reaction MoH2(EtCp)2* → MoH2(EtCp)* + (EtCp)* on Mo(110)
functional: RPBE//rev-vdW-DF2
remark: this method puts whole depositions too far uphill
energy of reaction with all species adsorbed separately: -0.70 eV

the reaction chain-C6* → CCCCC* + C* on Si-terminated tetragonal MoSi2(112), chain-C6: a chain of bare carbon atoms
functional: RPBE//rev-vdW-DF2
remark: not checked against measurements; the surface itself rearranges
energy of reaction with all species adsorbed separately: 0.81 eV

amorphous SiO₂ film surface with an areal OH density of 4.1/nm², reaction FC6H4NH2 → C6H5FN* + H* (by N-H scission, opening one of the surface's Si-O bonds), 1.45 nm² cell
functional: r2SCAN+rVV10
remark: not checked against measurements; one patch of a glass that a learned potential made; the slab has a lower form
reaction energy to the adsorbed products relative to the separated reactants (annealed surface): -0.48 eV

reaction Rh(Cp)* → Rh* + (Cp)* on Rh(211)
functional: rev-vdW-DF2
remark: this method puts whole depositions too far uphill
energy of reaction with all species adsorbed separately: 0.12 eV

dimerized Si(100)-(2×1) surface saturated with one Cl atom per dimer atom, reaction SiH3Me → SiH2Me* + H* (opening one of the surface's Si-Si bonds; SiH3Me = methylsilane), 1.18 nm² cell
functional: r2SCAN+rVV10
remark: not checked against measurements
energy of the adsorbed products relative to the separated reactants: 0.76 eV

Zn(C₂H₅)F(a) → ZnF(a) + C₂H₅(a) on the ruthenium (0001) surface
functional: optB88-vdW//rev-vdW-DF2
remark: this method puts whole depositions too far uphill
energy of reaction with all species adsorbed separately: -0.45 eV

loss of one F atom from adsorbed SiF₂ to the Ir(211) surface, leaving SiF* and F*
functional: rev-vdW-DF2
remark: not checked against measurements
energy of reaction with all species adsorbed separately: 0.07 eV

clean (111) surface of copper, reaction Ru(dmbd)(CO)3 → Ru(dmbd)(CO)2* + CO* (Ru(dmbd)(CO)3 = tricarbonyl(2,3-dimethylbutadiene)ruthenium) at a full inhibitor layer of 3-hexyne (bound by hexyne → C6H9* + ½ H2; 2.7 per nm²), less one molecule per cell,, 1.48 nm² cell
functional: rev-vdW-DF2//r2SCAN+rVV10
remark: not checked against measurements; the inhibitors move aside, over an unknown barrier
energy of the adsorbed products relative to the separated reactants: -0.22 eV

reaction Ni(EtCp)* → Ni(cyclo[C(CHCH3)CHCHCHCH])* + H* on Ni(111)
functional: r2SCAN+rVV10//rev-vdW-DF2
remark: this method puts whole depositions too far uphill
energy of reaction with all species adsorbed separately: 0.04 eV

amorphous Si3N4 with 4.3 NH2 and 4.3 NH per nm², reaction [C5HF6O2]* + HfCl4 → Cl* + [C5HF6O2]HfCl3 at a full inhibitor layer of hexafluoroacetylacetone (enol) (bound by Hhfac + NH2* → C5HO2F6* + NH3; 1.7 per nm²), less one molecule per cell,, 1.16 nm² cell
functional: r2SCAN+rVV10
remark: not checked against measurements; its edge-sharing tetrahedra may be unusually reactive; one patch of a glass that a learned potential made; other bonds change too; the slab has a lower form
energy of the adsorbed products relative to the separated reactants: -1.29 eV
E(separated products) − E(separated reactants): -0.04 eV

otherwise uncovered germanium (001) surface with 2×1 periodicity, reaction H* + H* → H2(g) (recombinative desorption) at neighbouring atoms of two dimers in one row (Ge-H and Sn-H), 2.56 nm² cell
functional: HSE06-D3(BJ)//r2SCAN+rVV10
remark: not checked against measurements
E_rxn to fully separated products: 0.61 eV
ΔE_rxn (adsorbed products, before desorption): 0.60 eV
E_des of the gaseous product: 0.01 eV

*CH₃OH + *Cl → *CH₃O + *HCl on W(110)
functional: RPBE//rev-vdW-DF2
remark: not checked against measurements
energy of reaction with all species adsorbed separately: 0.96 eV